At the optB88-vdW//rev-vdW-DF2 level, bond cleavage in C2H5* yielding C2H4* and H* on the Co/Si-terminated (100) facet of CoSi decorated with Si adatoms at 15.4 nm⁻² (simulation cell of 1.17 nm² in the surface plane) (remark: not checked against measurements; the surface itself rearranges; the layer rearranges into a higher form than its reference, and a lower one may exist) shows a reaction energy for separately adsorbed reactants and products of -0.20 eV. At the DD-RSH-CAM level, Ir on Sn's site in rutile SnO2 in P42/mnm shows a full width at half maximum of the emission band at room temperature for hole capture at charge 0 of 0.59 eV. According to a collision-limit estimate on CCSD(T)//PBE0-D3(BJ), the gas-phase reaction [SrF2]2 → 2 SrF2 (remark: not checked against measurements) has a log10 of the upper limit to the high-pressure-limit rate constant (s⁻¹) at 200 °C of -13.6, a log10 of the upper limit to the high-pressure-limit rate constant (s⁻¹) at 300 °C of -8.0 and a log10 of the upper limit to the high-pressure-limit rate constant (s⁻¹) at 400 °C of -4.2. At the PBE0-D3(BJ)//ωB97X-D3(BJ) level, the reactant complex of the gas-phase reaction HfI4 + Si(O)(OSiH3)2 → Hf(OSiI(OSiH3)2)I3 (singlet; second reactant: a molecular model of a silanone, which is an Si=O; surface modeled: silica) (remark: not checked against measurements) shows a relative enthalpy ΔH at 298 K (isolated reactants taken as zero) of -96.6 kJ/mol. At the DFT-r2SCAN level, an In atom (bonded to 5 O; to 6 O without the defect; 2.26 Å from the defect) at an O vacancy (charge 0; the missing O was bonded to 3 In; nearest metals In at 1.5 Å, In at 2.0 Å, In at 2.3 Å, In at 3.4 Å and In at 3.6 Å) in In2O3 in the amorphous phase (remark: not checked against measurements; a learned potential made the glass; it may ionize in a larger cell; with the core hole its sign may differ) shows an initial-state contribution to the In 1s binding energy shift from the average over In atoms in the defect-free film of 0.10 eV and a ΔE_B(In 1s, initial state) with respect to the same site in the defect-free cell of 0.46 eV. According to r²SCAN+rVV10, the reaction Si-O + NH3 → Si-NH2 + H-O of one molecule with one Si-O bond in amorphous organosilica (SiCOH) with a quarter of its siloxane linkages replaced by Si-CH2-Si (represented by Si32C16O48H32) (a single typical 1.62 Å bond between the attacked Si (bound to 4 O) and the leaving O (bound to 2 Si, bond angle 136°)) (remark: not checked against measurements; the glass is a bond-switching model) has an energy of the unreacted molecule adjacent to the bond vs. the isolated molecule and guest-free glass of -0.18 eV. According to HSE06 on r²SCAN geometries, a Ga atom (bonded to 5 O; 3.37 Å from the defect) at an O vacancy (charge 0; the missing O was bonded to 2 In and 1 Ga; nearest metals In at 1.7 Å, In at 2.1 Å, Ga at 2.4 Å, Ga at 3.1 Å and Ga at 3.4 Å) in amorphous InGaZnO4 (cooled at 270 K/ps) (remark: such values missed their lab check; a learned potential made the glass; the structure isn't a minimum in HSE06) has a ⁷¹Ga quadrupolar coupling constant C_Q of 12.8 MHz. At the DFT-r2SCAN level, a Ga atom (bonded to 5 O; to 6 O without the defect; 2.14 Å from the defect) at an O vacancy (charge +2; the missing O was bonded to 3 Ga; nearest metals Ga at 2.1 Å, Ga at 2.1 Å, Ga at 2.3 Å, Ga at 2.7 Å and Ga at 3.1 Å) in Ga2O3 in the amorphous phase (remark: not checked against measurements; a learned potential made the glass; without the cell's charged background, about 0.2 eV higher per unit of positive charge; with the core hole its sign may differ) shows an initial-state contribution to the Ga 1s binding energy shift from the average over Ga atoms in the defect-free film of 0.15 eV and a ΔE_B(Ga 1s, initial state) with respect to the same site in the defect-free cell of 0.66 eV.